According to r2SCAN+U+rVV10, tetragonal Cs2CrCl2F4 [I4/mmm, No. 139] has a total magnetic moment per atom of 0.22 μB/atom. At the r2SCAN+rVV10 level, monoclinic Ra2Cu2PaSe5 [C2/m, No. 12] shows a total magnetic moment per atom of 0.00 μB/atom. At the r2SCAN level, orthorhombic BaCu3F9 [Amm2, No. 38] shows a total magnetic moment per atom of 0.00 μB/atom. According to r2SCAN, tetragonal FeAu [P4/mmm, No. 123] has a total magnetic moment per atom of 1.56 μB/atom. At the r2SCAN+rVV10 level, K2PbPuBr8 [P2/m] shows a total magnetic moment per atom of 0.00 μB/atom. At the r2SCAN level, La2FeGe2 [C2/m] shows a total magnetic moment per atom of 0.00 μB/atom. At the r2SCAN+U level, triclinic Mn3PaO6 [P1, No. 1] shows a total magnetic moment per atom of 0.00 μB/atom. According to r2SCAN, orthorhombic MnPtCu14 [Amm2, No. 38] has a total magnetic moment per atom of 0.00 μB/atom. According to r2SCAN, RbCeF5 [C2/c] has a total magnetic moment per atom of 0.00 μB/atom. At the r2SCAN level, Y4C2Te [Cmcm] shows a total magnetic moment per atom of 0.00 μB/atom. At the r2SCAN level, Pd3Cu [Imm2] shows a total magnetic moment per atom of 0.17 μB/atom. At the r2SCAN+U level, monoclinic ZnCoF4 [C2/c, No. 15] shows a total magnetic moment per atom of 0.00 μB/atom. According to r2SCAN+rVV10, monoclinic Tl3U2NpSe6 [C2/m, No. 12] has a total magnetic moment per atom of 0.83 μB/atom. According to r2SCAN, La2Ni9Sb [Cmmm] has a total magnetic moment per atom of 0.09 μB/atom. According to r2SCAN, monoclinic AgPuRuO6 [C2/c, No. 15] has a total magnetic moment per atom of 0.00 μB/atom. According to r2SCAN, monoclinic Tl2GaNp3O12 [C2/m, No. 12] has a total magnetic moment per atom of 0.00 μB/atom. According to r2SCAN+U, monoclinic LiMoF6 [C2/m, No. 12] has a total magnetic moment per atom of 0.12 μB/atom. According to r2SCAN+U+rVV10, trigonal RbScVCl6 [P-31c, No. 163] has a total magnetic moment per atom of 0.33 μB/atom. At the r2SCAN level, orthorhombic Y5In [Cmmm, No. 65] shows a total magnetic moment per atom of 0.00 μB/atom. According to r2SCAN, orthorhombic Ta6V3Co3C2 [Imm2, No. 44] has a total magnetic moment per atom of 0.27 μB/atom. According to r2SCAN, NbVCu [P21/m] has a total magnetic moment per atom of 0.00 μB/atom. At the r2SCAN+rVV10 level, monoclinic K3Ce2ScS6 [C2/m, No. 12] shows a total magnetic moment per atom of 0.17 μB/atom. At the r2SCAN+U level, cubic MnHfF6 [Fm-3m, No. 225] shows a total magnetic moment per atom of 0.00 μB/atom. At the r2SCAN level, monoclinic BaGd2Si2S8 [Cc, No. 9] shows a total magnetic moment per atom of 0.00 μB/atom.